First-principles data

Crystal & Space group & Case & Theory & Remark & Mean electron effective mass [electron masses] \\
\hline
orange HgI$_{2}$ & I4$_{1}$/amd & sheet, 1L & rVV10 & - & 0.40 \\
In2PSb & I-42d & - & HISS & - & 0.06 \\
ordered Sr$_{0.5}$Ca$_{1.5}$Si$_{0.5}$Ge$_{0.5}$ & Pm & - & PBEsol & - & 0.19 \\
tin platinum selenide SnPt$_{2}$Se$_{6}$ & P-31m & - & LDA & - & 0.56 \\
ordered Mg$_{0.5}$Zn$_{0.5}$WO$_{4}$ & P2 & - & r2SCAN & - & 1.78 \\
NaMgCuF6 & P312 & - & mBEEF & doubtful & 6.58 \\
NaH$_{3}$O$_{2}$ & Pbca & sheet, 1L & r2SCAN+D3(BJ) & - & 0.69 \\
Cs$_{2}$CaCl$_{2}$I$_{2}$ & I4/mmm & - & r2SCAN & - & 0.84 \\
Rb$_{6}$Tl$_{3}$As$_{2}$P & C2 & - & vdW-DF3-opt1 & doubtful: the gap is so narrow that the bands may be inverted & 0.40 \\
Be2Zn2Te3S & Cm & - & PBEsol & - & 0.36 \\
BiTeCl & P63mc & sheet, 2 layers & PBEsol & - & 0.17 \\
sodium strontium arsenide NaSrAs & F-43m & - & HSE06 & - & 0.19 \\
TiSi2C3 & P3m1 & - & LDA & doubtful & 0.97 \\
Zn$_{5}$In$_{2}$TeSe$_{7}$ & Cm & - & r2SCAN & - & 0.13 \\
Ba2HfOS3 & Immm & - & TM & - & 0.63 \\
ZnCdSiF8 & Cm & - & HLE17 & - & 0.57 \\
ordered Cs$_{0.5}$K$_{0.5}$LiCdO$_{2}$ & Cm & - & vdW-DF-C09 & - & 0.35 \\
magnesium gallium tin nitride MgGa$_{2}$SnN$_{4}$ & Pmm2 & - & r2SCAN & - & 0.15 \\
Ag$_{2}$Ga$_{2}$SO$_{3}$ & C2 & - & optPBE-vdW & - & 0.15 \\
Tl$_{2}$GeF$_{6}$ & Fm-3m & - & r2SCAN-L & - & 0.59 \\
CaSb$_{2}$O$_{4}$ & C2/m & - & rVV10 & - & 0.82 \\
AlAsSiS & P3m1 & - & r2SCAN+D4+SOC & - & 0.55 \\
Ag2HgGeS4 & I-4 & - & r2SCAN & - & 0.12 \\
HfSn$_{3}$S$_{4}$Se$_{4}$ & Cm & - & r2SCAN+D3(BJ) & - & 0.44 \\